Computed values

Q: What does strained cells' stresses (r²SCAN+rVV10) give for γ-GeTe?
A: The longitudinal modulus used as AMSET input is 44 GPa.

Task: estimate the r2SCAN result for the (211) surface of SrIrIn4 (space group Pmma).
Answer: γ_surf 0.8 J m-2

Task: estimate the r2SCAN result for kappa-Co3AlC.
Answer: net spin moment 0.6 μB per atom

Task: estimate the r²SCAN+rVV10, for the best-conducting or the mean polarisation result for Ac3SnSe2 (space group P-3m1) (remark: above a zero of ε1 at 1.11 eV that is too damped to count).
Answer: energy of the first plasmon for the polarisation of highest conductivity or averaged over polarisations 11.53 eV

Q: What does r2SCAN give for the (100) face of Nb3Sb2Te5 (space group I-43m)?
A: The γ_surf is 1.1 J m-2.

Q: What does HSE06+D3 give for CaGeN2 (space group I-42d)?
A: The atomic volume is 13 Å³/atom.

Q: What does r²SCAN+D4 give for the (102) face of ScAsTe (space group Pnma) (remark: may be polar)?
A: The γ_surf is 0.7 J m-2.

Task: estimate the r2SCAN result for Sc2C (space group P-3m1).
Answer: volumetric mass density 3.13 g/cm3, energy above the lowest-energy combination of other phases 26 meV/atom, crystal binding energy relative to isolated atoms 5.77 eV per atom and DOS at the Fermi level 0.44 per eV per atom